When a substitutional Se impurity at the P site (Se(P)) in Ir1 La1 P1 (I4₁md) (1-in-10 replacement) is calculated with PBEsol, the substitution energy is 0.20 eV. When Zr substituting for Ta in TaNbO5 (P2/m) (1 in 4) is calculated with PET-MAD-S 1.6 (machine-learned potential), the substitution energy is 0.43 eV. When Ag substituting for Pt (next to 4 Bi, 3 Lu and 1 Sc) in LuScPt2Bi2 (R3m) (1 in 8) is calculated with MACE-MPA-0 (machine-learned potential), the substitution energy is 2.06 eV. We ran PET-OMat-S+D3(BJ) (machine-learned potential) on As substituting for S in In2Ga2SSe3 (P3m1) (1 in 4) and found that its substitution energy is 1.22 eV.